| crystal | case | method | remark | result |
|---|---|---|---|---|
| SiH3SiHSiH3(ads) → SiH3SiH(ads) + SiH3(ads) on NbSi2(10-12) with Si termination | - | rev-vdW-DF2 | - | silicon–silicon distance in the transition structure (bond being broken) 2.77 Å; imaginary frequency of the transition state (magnitude, rigid slab) 54 1/cm; net Bader charge of the adsorbate at the transition state -0.50 e; zero-point energy correction to the forward activation energy 0.03 eV |
| the reaction Si2H6* → 2 SiH3* on Mo/Si-terminated tetragonal MoSi2(110) | - | rev-vdW-DF2 | it probably has a faster way to split | silicon–silicon distance in the transition structure (bond being broken) 3.24 Å; imaginary frequency of the transition state (magnitude, rigid slab) 201 1/cm; net Bader charge of the adsorbate at the transition state -0.32 e; zero-point energy correction to the forward activation energy 0.00 eV |
| Si2H6* → 2 SiH3* on Si-precovered Ir(111) (7.8 Si/nm²) | surface cell area 1.03 nm² | rev-vdW-DF2 | - | silicon–silicon distance in the transition structure (bond being broken) 2.50 Å; imaginary frequency of the transition state (magnitude, rigid slab) 197 1/cm; net Bader charge of the adsorbate at the transition state 0.09 e; zero-point energy correction to the forward activation energy -0.01 eV |
| SiH3SiH2* dissociation into SiH3* and SiH2* on Mo(110) | - | rev-vdW-DF2 | the saddle is mainly another motion than the bond's breaking; further bonds break past the saddle | silicon–silicon distance in the transition structure (bond being broken) 2.33 Å; imaginary frequency of the transition state (magnitude, rigid slab) 130 1/cm; net Bader charge of the adsorbate at the transition state -0.44 e; zero-point energy correction to the forward activation energy -0.03 eV |
| decomposition of adsorbed Si3H8 to adsorbed SiH3SiH2 and adsorbed SiH3 on Ni/Si-terminated NiSi(111) | - | rev-vdW-DF2 | - | silicon–silicon distance in the transition structure (bond being broken) 2.61 Å; imaginary frequency of the transition state (magnitude, rigid slab) 129 1/cm; net Bader charge of the adsorbate at the transition state -0.12 e; zero-point energy correction to the forward activation energy -0.07 eV |
| the reaction Si2* → 2 Si* on Si-terminated C54-TiSi2(111) | - | rev-vdW-DF2 | the saddle has no imaginary mode on a rigid slab; the surface itself rearranges | silicon–silicon distance in the transition structure (bond being broken) 3.00 Å; net Bader charge of the adsorbate at the transition state -0.23 e; zero-point energy correction to the forward activation energy -0.02 eV |
| cleavage of SiH3SiH2* into SiH3* and SiH2* on δ-Ni2Si(100) terminated by Ni (axis convention b < a < c) | - | rev-vdW-DF2 | the barrier may be too low, as DFT didn't follow the whole path | silicon–silicon distance in the transition structure (bond being broken) 3.44 Å; imaginary frequency of the transition state (magnitude, rigid slab) 36 1/cm; net Bader charge of the adsorbate at the transition state 0.35 e; zero-point energy correction to the forward activation energy -0.05 eV |
| SiH3SiH* → SiH3* + SiH* on Si-terminated PtSi(011) (lattice parameters b < a < c) | - | rev-vdW-DF2 | - | silicon–silicon distance in the transition structure (bond being broken) 2.65 Å; imaginary frequency of the transition state (magnitude, rigid slab) 131 1/cm; net Bader charge of the adsorbate at the transition state 0.43 e; zero-point energy correction to the forward activation energy -0.05 eV |
| the reaction SiH3SiH* → SiH3* + SiH* on Co/Si-terminated CoSi(100) | - | rev-vdW-DF2 | - | silicon–silicon distance in the transition structure (bond being broken) 3.07 Å; imaginary frequency of the transition state (magnitude, rigid slab) 37 1/cm; net Bader charge of the adsorbate at the transition state 0.24 e; zero-point energy correction to the forward activation energy -0.02 eV |
| SiH3SiH* → SiH3* + SiH* on Si-terminated IrSi(011) (lattice parameters b < a < c) | - | rev-vdW-DF2 | - | silicon–silicon distance in the transition structure (bond being broken) 2.49 Å; imaginary frequency of the transition state (magnitude, rigid slab) 81 1/cm; net Bader charge of the adsorbate at the transition state 0.61 e; zero-point energy correction to the forward activation energy -0.03 eV |
| SiH3SiH* → SiH3* + SiH* step on Si-terminated RhSi(011), MnP prototype, with b < a < c | - | rev-vdW-DF2 | - | silicon–silicon distance in the transition structure (bond being broken) 3.67 Å; imaginary frequency of the transition state (magnitude, rigid slab) 86 1/cm; net Bader charge of the adsorbate at the transition state 0.69 e; zero-point energy correction to the forward activation energy -0.03 eV |
| SiH2SiH2* → 2 SiH2* on the Ru/Si-terminated (110) surface of CsCl-type RuSi | - | rev-vdW-DF2 | - | silicon–silicon distance in the transition structure (bond being broken) 3.80 Å; imaginary frequency of the transition state (magnitude, rigid slab) 89 1/cm; net Bader charge of the adsorbate at the transition state 0.51 e; zero-point energy correction to the forward activation energy -0.08 eV |
| Si2* dissociation into 2 Si* on the Al/Ni-terminated NiAl(110) surface | - | rev-vdW-DF2 | the saddle has no imaginary mode on a rigid slab | silicon–silicon distance in the transition structure (bond being broken) 3.17 Å; net Bader charge of the adsorbate at the transition state -0.19 e; zero-point energy correction to the forward activation energy -0.01 eV |
| SiH3SiH2(ads) → SiH3(ads) + SiH2(ads) on Mo5Si3(110) with Si termination | - | rev-vdW-DF2 | - | silicon–silicon distance in the transition structure (bond being broken) 3.86 Å; imaginary frequency of the transition state (magnitude, rigid slab) 101 1/cm; net Bader charge of the adsorbate at the transition state -0.40 e; zero-point energy correction to the forward activation energy -0.03 eV |
| Si3H8(ads) → SiH3SiH2(ads) + SiH3(ads) on Mo3Si(110) with Si termination | - | rev-vdW-DF2 | an earlier saddle may be higher; it probably has a faster way to split | silicon–silicon distance in the transition structure (bond being broken) 3.30 Å; imaginary frequency of the transition state (magnitude, rigid slab) 101 1/cm; net Bader charge of the adsorbate at the transition state -0.43 e; zero-point energy correction to the forward activation energy 0.01 eV |